First-principles data

compound  space group  system  method  remark  result
FeMnIn₂O₆  No. 187  -  PBE+U  not the ground state  electronic density of states near the Fermi level (within about 0.4 eV) 0.068 states/eV per atom; spin polarization near the Fermi level -20.86 %; largest atomic spin magnetic moment 4.121 μ_B
SnTiS₂Te₂  No. 156  neutral V(Ti), 24-atom supercell  PBE+D3(BJ)  -  electronic density of states near the Fermi level (within about 0.4 eV) 0.471 states/eV per atom
Pb4FeRuTa2O12  I4/mmm  -  BLYP  -  electronic density of states near the Fermi level (within about 0.4 eV) 0.181 states/eV per atom; spin polarization near the Fermi level -69.54 %; largest atomic spin magnetic moment 3.750 μ_B
Au2In3Sn  R-3m  -  GGA-PBE  -  electronic density of states near the Fermi level (within about 0.4 eV) 0.337 states/eV per atom
WTaN₂  No. 25  C(N) (next to 2 Ta and 4 W), x_C = 4.17%  r²SCAN  -  electronic density of states near the Fermi level (within about 0.4 eV) 0.355 states/eV per atom
TaSiC2  P3m1  Ga substituting for Si (site 3 of 3), 1 in 9  AM05  -  electronic density of states near the Fermi level (within about 0.4 eV) 0.304 states/eV per atom
NiRuMo₆  No. 200  -  LDA  -  electronic density of states near the Fermi level (within about 0.4 eV) 1.109 states/eV per atom
NiFe₂  No. 139  -  GGA-PBE  -  electronic density of states near the Fermi level (within about 0.4 eV) 0.862 states/eV per atom; spin polarization near the Fermi level -26.84 %; largest atomic spin magnetic moment 2.563 μ_B